According to HSE06 ΔSCF on r2SCAN+rVV10 geometries, an N atom (in a molecule with no bond to the surface; bonded to H, C and N; donating an H bond to O) of intact adsorbed 1,2,4-triazole on (101)-oriented α-cristobalite SiO2 with surface concentrations of 2.4 × 10¹⁴ OSi(CH3)3/cm² and 2.4 × 10¹⁴ OH/cm² (at a coverage of 0.61/nm²) (remark: its lab check passed, but had no case like this; one of several forms of this termination) has a core-level N 1s binding energy (from the vacuum level of the adsorbate-free surface, calibrated to one measured line) of 406.28 eV.
At the r2SCAN+rVV10 level, a substrate-free HfO2 film 2 cation layers thick, cut parallel to the (110) plane of the tetragonal P42/nmc crystal (planes indexed in a 3.6 Å × 3.6 Å × 5.2 Å cell, no surface passivation, after in-plane cell relaxation, using pre-relaxation areas) (remark: not checked against measurements; the film left that phase as it relaxed, and what it became depends on the search) shows a mean cation Bader charge in cation layer 1 (counted from the surface, mean of both faces) of 2.58 e.